Ga2SeS in Pmn21, no. 31, As_Se defect (site 1 of 2), on 1 of 8 sublattice sites | HSE06+D3(BJ) | calculated largest energy gap near the Fermi level 1.330 eV | calculated energy of the lowest unoccupied state relative to the highest occupied state 0.000 eV
Ti4Rh3Co in P4/mmm, no. 123, vanadium atom occupying a Ti lattice site (13-fold site), on 1 of 16 sublattice sites | GGA-PBEsol (remark: doubtful) | total spin moment per cell 4.83 μ_B
URuSn in P-62m | GGA-PBEsol | unit cell dimension a 7.225 Å | c lattice constant 3.957 Å | volumetric mass density 12.75 g/cm^3 | average nearest-neighbor distance ⟨d_NN⟩ 2.788 Å | mean separation ⟨d⟩ between ruthenium and its 9 closest neighbors 2.848 Å; vs expt.: a = 7.369, c = 3.961 Å (Fe2P type, X-ray diffraction)
Ga4Al4Te3Se5 in P3m1, P substituting for Te (site 1 of 3), 1 in 9 | rVV10 (remark: doubtful: the moment doesn't fit the electron count, so bands are partly filled on this k-mesh) | total spin moment per cell 0.646 μ_B | maximum atom-resolved spin moment 0.109 μ_B
Ag6NiRh2Au3 in Cmmm | LDA | net magnetization 0.1 Bohr magnetons per atom
Ti3Fe2Ga in P4/mmm, no. 123 | GGA-PBEsol | density of states within about 0.2 eV of the Fermi energy 0.683 states/eV per atom | G_H 71.87 GPa | VRH-averaged elastic modulus E 189.1 GPa | single-crystal elastic constant C11 302.9 GPa | single-crystal elastic constant C12 82.11 GPa | single-crystal elastic constant C13 145.6 GPa
Fe8Co7Ni in I4/mmm, no. 139 | HSE | density of states within about 0.4 eV of the Fermi energy 0.230 states/eV per atom | near-E_F spin polarization -8.89 % | maximum atom-resolved spin moment 3.398 μ_B
Mn4Co8PbSb3 in Pm-3m | r²SCAN | density of states within about 0.4 eV of the Fermi energy 0.274 states/eV per atom | near-E_F spin polarization 63.00 % | maximum atom-resolved spin moment 3.629 μ_B | mixing energy relative to MnCo2Pb and MnCo2Sb in the Fm-3m structure -9.159 meV atom⁻¹
Ag4GeSb3Te8 in R-3m, no. 166 | HISS | density of states within about 0.4 eV of the Fermi energy 0.210 states/eV per atom
Sr2Pt3AgGe4 in C222, Al substituting for Ge (site 3 of 3), 1 in 12 | MACE-MPA-0 (machine-learned potential) | substitution energy -0.3 eV
Ti5Al2C3 MAX phase, Pd_Al defect, on 1 of 8 sublattice sites | optPBE-vdW | density of states within about 0.4 eV of the Fermi energy 0.449 states/eV per atom
IrNi2 (001) surface in I4/mmm, no. 139, 15.4 Å thin film | OFR2 | work function Φ 4.8 eV
TaSiTe in P4/nmm, no. 129, freestanding sheet, thickness of 3 layers | r2SCAN+rVV10 | density of states within about 0.2 eV of the Fermi energy 0.397 states/eV per atom
Y2NiAl4Si2 in I4/mmm, no. 139 | HSE (remark: doubtful) | density of states within about 0.2 eV of the Fermi energy 0.310 states/eV per atom
BeZn3Se4 in I-42m, (100) surface, 8.3 Å film | r²SCAN | electron affinity 4.9 eV
NiCuAl2 in Fm-3m, no. 225, Zn_Cu defect, on 1 of 8 sublattice sites | HSE | density of states within about 0.4 eV of the Fermi energy 0.176 states/eV per atom